Computed values

crystal; case; functional; magnetic moment per atom [μB/atom]
Ir4Co; (0001) slab, about 11 Å thick ({111} on the underlying cubic axes), with Ru for the outermost Ir; HSE; 0.44